First-principles data

| Compound | Case | Method | Remark | Result |
|---|---|---|---|---|
| TiN(100) (clean surface) | C atom (bonded to 3 H and C) of intact adsorbed RuCpEt(CO)2, surface coverage 0.86 nm⁻² | r²SCAN ΔSCF on r²SCAN+rVV10 geometries | not checked against measurements; the hole is probably overscreened in this small cell | core-level C 1s binding-energy shift (relative to C bonded to 3 H and C in gaseous RuCpEt(CO)2, after adding the adsorbate-free surface's work function) -1.87 eV; final-state (screening) part of the C 1s shift (relative to C bonded to 3 H and C in gaseous RuCpEt(CO)2, after adding the adsorbate-free surface's work function) -1.62 eV |
| Si0.5Ge0.5(100), with OH on each dimer's Si and H on its Ge, on alternate sides of the row | C atom (in C8H25HfN4; bonded to 3 H and N; C-N 1.44 Å; one of 6 alike) of reacted Hf(NMe2)4 (turned into C8H25HfN4 (with H from the slab, on O)), coverage 0.82 per nm² | r²SCAN ΔSCF on r²SCAN+rVV10 geometries | not checked against measurements; one random arrangement of the alloy; other products may be lower | C 1s binding-energy shift relative to gas-phase Hf(NMe2)4 (C bonded to 3 H and N), averaged over 8 atoms of this kind -0.67 eV; C 1s ΔEi, initial-state part, relative to C bonded to 3 H and N in gaseous Hf(NMe2)4, averaged over 8 such atoms 0.31 eV; ΔEFS(C 1s) vs. ⟨C(3 H, N)⟩ over 8 atoms in Hf(NMe2)4(g) -0.98 eV |
| (001)-oriented anatase TiO2 after surface hydroxylation (4.7 × 10¹⁴ terminal OH groups/cm²) | C atom (in C2H6Al; bonded to 3 H and Al; C-Al 1.95 Å) of the adsorbed product of the step O-H* + AlMe3 → O-AlMe2* + CH4, surface coverage 0.78 nm⁻² | PBEsol ΔSCF on r²SCAN+rVV10 geometries | not checked against measurements; the real surface's full reconstruction is left out; the product may have lower forms | C 1s XPS chemical shift vs. gas-phase Al(CH3)3 (its C bonded to 3 H and Al) -1.45 eV |
| Si(100)-(2×1) with every dimer capped by one OH and one H, the OH groups aligned on one side of the row | C atom (in C16H41HfN4; bonded to 3 H and C; one of 8 alike) of reacted Hf(NEt2)4 (turned into C16H41HfN4 (with H from the slab, on O)), surface coverage 0.42 nm⁻² | r²SCAN ΔSCF on r²SCAN+rVV10 geometries | not checked against measurements; the surface is metastable, as it has a lower form; other products may be lower | core-level C 1s binding-energy shift (relative to C bonded to 3 H and C in gaseous Hf(NEt2)4) -0.42 eV; initial-state part of the C 1s shift (relative to C bonded to 3 H and C in gaseous Hf(NEt2)4) 0.35 eV; final-state (screening) part of the C 1s shift (relative to C bonded to 3 H and C in gaseous Hf(NEt2)4) -0.77 eV |